Calculated properties

crystal	space group	system	method	remark	result
reaction Ti(C6H6)2(g) + 3 AlH3(N(CH3)3)(g) → Al3Ti(s) + C6H6(g) + 3 N(CH3)3(g) + 9/4 C2H4(g) + 3/2 CH4(g)	-	-	RPBE//rev-vdW-DF2	this method missed its lab check, putting depositions too far uphill	ZPE-uncorrected reaction energy (electronic energies only) -4.17 eV; Gibbs free energy of reaction at 200 °C and 1 bar partial pressure of each gas -6.22 eV; Gibbs free energy of reaction at 300 °C and 1 bar partial pressure of each gas -6.74 eV; Gibbs free energy of reaction at 400 °C and 1 bar partial pressure of each gas -7.26 eV
otherwise H-covered Si(110)	-	band of the antisymmetric deformation of SiH3 bonded to Si (2 modes per cell) at the reacting site after the step Si2H6(g) → Si2H5* + H* (at two bonded surface atoms (bare Si and bare Si)), 1.3 nm² cell	PBEsol	the product may have lower forms	intensity-weighted harmonic frequency ΣI_iω_i/ΣI_i 887 1/cm
argutite (germanium(IV) oxide)	-	(As(Ge) + Vac(O)) complex, in the q = +1 charge state	r2SCAN	-	atoms-in-molecules (AIM) charge of one oxygen atom 2.1 Å from the defect's center -1.24 e; mean Bader charge per atom for 2 O atoms lying 2.2 Å from the defect center -1.25 e; atoms-in-molecules (AIM) charge of one oxygen atom 2.3 Å from the defect's center -1.25 e; atoms-in-molecules (AIM) charge of one germanium atom 2.4 Å from the defect's center 2.47 e; atoms-in-molecules (AIM) charge of one germanium atom 2.7 Å from the defect's center 2.49 e; mean net Bader charge of 2 oxygen atoms located 2.8 Å from the center of the defect (algebraically lower of 2 site types there) -1.28 e
reduced-density amorphous InGaZnO4 (ρ = 5.53 g cm⁻³)	-	O atom (bonded to 2 In and 1 Ga; 2.83 Å from the defect) at an O vacancy holding two H (charge +2; as one H on metal and a hydroxyl; the missing O was bonded to 3 In and 1 Ga; nearest metals Ga at 1.9 Å, In at 2.3 Å, In at 2.4 Å, In at 2.6 Å and In at 3.5 Å)	HSE06 on r2SCAN geometries	such values missed their lab check; a learned potential made the glass; includes a lasting rearrangement of the glass; the sign means little, as η is near 1	¹⁷O C_Q 4.63 MHz
gallium mononitride	#186	substitutional Sn on the N site at the (0001) extrinsic stacking fault, in the q = -1 charge state	r2SCAN	not checked against measurements	dopant segregation energy at the site closest to the fault plane, taken from the side of the polar fault with the lower dopant energy, negative values meaning segregation is favored -0.039 eV
single gas-phase pair of neutral Pd and Cd atoms	-	Pd → Cd (at rest), vs. E_lab, classical scattering on the repulsive part of V(r), lowest state found	scalar-relativistic r2SCAN	not checked against measurements	stopping cross section due to elastic nuclear collisions at 195 eV 510 eV Å²; stopping cross section due to elastic nuclear collisions at 584 eV 982 eV Å²; stopping cross section due to elastic nuclear collisions at 1947 eV 1830 eV Å²; stopping cross section due to elastic nuclear collisions at 5840 eV 3030 eV Å²
gas-phase dissociative electron attachment e⁻ + GaEtCl → GaCl + C2H5⁻	-	-	PBE0-D3(BJ)//ωB97X-D3(BJ)	not checked against measurements	Eth (thermochemical, 0 K) 1.11 eV
wolfram	#229	N interstitial at the (112) coherent twin boundary	r2SCAN	-	net atomic charge of N from Bader analysis, lowest-energy site in the fault -1.66 e; dNN(N), lowest-energy fault site 2.019 angstrom; net atomic charge of N from Bader analysis, far from the fault -1.66 e; shortest interatomic distance to N at a site far from the fault 1.931 angstrom; relaxation volume far from the fault 7.4 Å3
ring-C6 adsorbed on Si-terminated IrSi(011) (axes b < a < c)	-	ring-C6: a ring of bare carbon atoms	RPBE//rev-vdW-DF2	the same calculation in rev-vdW-DF2 missed its lab check	E_form using CH4 gas and H2 gas as references 13.90 eV
monoclinic gallium sesquioxide	-	Na(Ga), q = -2 defect on the Ga(oct) site, excl. free-carrier scattering, directional avg.	HSE06 (partly with r2SCAN force constants) + T-matrix and Boltzmann transport	the same calculation in r2SCAN missed its lab check on dopants that give free carriers; the defect's scattering is probably a little low	defect density required to reduce the lattice thermal conductivity by 10% at 300 K 9.5e+19 cm^-3
the reaction SiBr3* → SiBr2* + Br* on Si-terminated hexagonal MoSi2(10-11)	-	-	harmonic transition-state theory on r2SCAN+rVV10//rev-vdW-DF2	the same calculation in rev-vdW-DF2 missed its lab check on barriers; the surface itself rearranges	log10 of the forward rate constant in s⁻¹ at 200 °C 11.1; log10 of the forward rate constant in s⁻¹ at 300 °C 11.4; log10 of the forward rate constant in s⁻¹ at 400 °C 11.7; log10 of the reverse reaction rate per site in s⁻¹ at unit coverages and 300 °C 2.8
gas-phase dissociation GeMe2F⁻ → GeMe2⁻ + F	-	-	ωB97M-V//ωB97X-D3(BJ)	not checked against measurements	fragmentation energy at 0 K 5.61 eV
NH3 on Si-terminated Mo5Si3(110)	-	-	optB88-vdW//rev-vdW-DF2	the same calculation in rev-vdW-DF2 missed its lab check	ΔE_ads (negative for stable adsorption) -0.92 eV
wurtzite GaN:Hf with 6.25% cation-site substitution and 2.08% of cation sites vacant for charge compensation	-	unstressed, one Ga44Hf3N48 SQS, uniform polarity inversion across the flat-layer hexagonal state	r2SCAN+rVV10	not checked against measurements	transition-state energy for polarization switching, relative to the initial polar state 381.3 meV per formula unit; energy of the polarization-reversed state with respect to the starting state, for a fixed dopant arrangement 2.1 meV per formula unit; ferroelectric polarization Ps along c, half of the total reversal 2P_s 128.2 μC cm⁻²
gaseous W(CO)3(NH3)	-	name: amminetricarbonyltungsten	r2SCAN-D4//ωB97X-D3(BJ)	not checked against measurements	IE_v 7.37 eV; AIE 7.35 eV; E(neutral) − E(anion) with both at the neutral equilibrium geometry 0.94 eV; adiabatic electron affinity 1.11 eV; vertical detachment energy (VDE) of the anion 1.23 eV
reaction Ru(chd)(CO)* → Ru(CO)* + chd* on Ru/Si-terminated CsCl-type RuSi(110)	-	chd: 1,3-cyclohexadiene	rev-vdW-DF2	this method puts whole depositions too far uphill	reaction energy with each species adsorbed separately 0.97 eV
L12 scandium trialuminide	-	-	PBEsol + Boltzmann transport with electron-phonon scattering	the same calculation in r2SCAN missed its lab check on Hall coefficients for a constant mean free path	ordinary RH at 295 K (low-field limit, negative if electron-like) -2.01 ×10⁻¹⁰ m³/C; phonon-limited μH(295 K) 32 cm²/(V s)
gas-phase fragmentation of IrF2(OH)⁺ to F⁺ and neutral IrF(OH)	-	-	ωB97M-V//ωB97X-D3(BJ)	not checked against measurements	fragmentation energy at 0 K 10.91 eV
dissociation of adsorbed Cp into adsorbed cyclo[CCHCHCHCH] and an adsorbed H atom on Mo(111)	-	-	rev-vdW-DF2	this method missed its lab check	activation energy from the adsorbed reactant 0.94 eV
post-reactive complex for C6H5NH2 + Si(OCH3)(OSiH3)3 → Si(OH)(OSiH3)3 + C6H5NHCH3 (gas phase)	-	singlet; second reactant: a molecular model of a methoxy group; surface modeled: silica	PW6B95-D3(BJ)//ωB97X-D3(BJ)	not checked against measurements	ΔH(298 K) relative to separated reactants -69.3 kJ mol⁻¹
monoclinic ZrO2	P21/c	F on O's site, charge 0, spin 1/2, on the O site with 3 Zr at a mean 2.09 Å, about C1 symmetry, nucleus: F with 3 Zr at 2.19 to 2.28 Å and 1 O at 2.49 Å, part of the defect, 2.22 Å from the atom with the most spin	PBEsol on HSE06 geometries	-	site spin magnetisation (Voronoi-cell integration) 0.009 electrons
PdAl	#198	stoichiometric composition	PBEsol + transition-state theory with r2SCAN vibrations	the same calculation in r2SCAN missed its lab check on diffusion in compounds	Arrhenius activation energy of the Al net-transport diffusion coefficient (not the tracer one) at 300 °C 2.98 eV; base-10 logarithm of the net-transport diffusion coefficient of aluminum, as distinct from its tracer value, in cm²/s at 100 °C -41.1; base-10 logarithm of the net-transport diffusion coefficient of aluminum, as distinct from its tracer value, in cm²/s at 300 °C -27.0; base-10 logarithm of the net-transport diffusion coefficient of aluminum, as distinct from its tracer value, in cm²/s at 400 °C -23.1
4H-carborundum	-	(B(C) + O(i)) complex, 4H polytype, charge +1, Cs symmetry, local vibrational mode: the highest of 4, mainly a stretch of O-B	HSE06 at r2SCAN's lattice	-	harmonic frequency 1252 1/cm
elementary step CH3NC(CH3)NCH* + * → CH3NC(CH3)N* + CH* on Al-terminated RuAl(100)	-	-	optB88-vdW//rev-vdW-DF2	the same calculation in rev-vdW-DF2 missed its lab check	activation energy from the adsorbed reactant 0.97 eV